{"formula": "Cl2 F2 Mn1", "sg": "P2/c", "case": "at 4.5 GPa", "xc": "PBEsol+SOC", "largest atomic spin magnetic moment [Bohr magnetons]": 2.628, "max. abs. orbital moment on a single atom [Bohr magnetons]": 0.016}
{"formula": "F6 Ga1 V1", "sg": "R-3", "case": "+2.25% biaxial strain in the (0001) plane, other dimensions held", "xc": "MS2", "largest atomic spin magnetic moment [Bohr magnetons]": 1.817}
{"formula": "corundum-type vanadium trioxide", "case": "+2.4% uniaxial strain along [0001], other dimensions held", "experiment": "unstrained V2O3 (R-3c): ordered moment = 1.2 μB (for V)", "xc": "DFT-HSE06", "largest atomic spin magnetic moment [Bohr magnetons]": 1.685, "strain energy per atom [meV atom⁻¹]": 6.573, "stress along the uniaxial loading direction (positive for tension) [GPa]": 8.521}
{"formula": "Ba2 Bi1 O6 Os1", "sg": "R-3", "case": "+1.5% uniaxial strain along [1-100], other dimensions held", "xc": "DFT-r2SCAN", "remark": "not the ground state", "largest atomic spin magnetic moment [Bohr magnetons]": 1.635, "strain energy per atom [meV atom⁻¹]": 2.076, "stress along the uniaxial loading direction (positive for tension) [GPa]": 2.943}